DFT results

rhombohedral CuBiS2 (R-3m, rhombohedral), (11-20)-oriented surface, 6.3 Å slab by HSE06 → surface energy 0.4 J/m2
half-Heusler TiIrAs (F-43m, cubic), (110)-oriented surface, 8.3 Å slab by r2SCAN → surface energy 1.9 J/m2
ScMo2Al4 (I4/mmm), (101) surface, 12.3 Å film by PET-OMAD-S (machine-learned potential) → surface energy 1.9 J/m2
rhombohedral MgVN2 (R-3m, rhombohedral), (10-10)-oriented surface, 6.7 Å slab by HSE06 (remark: doubtful: it includes the strain energy of another functional's geometry) → surface energy 2.4 J/m2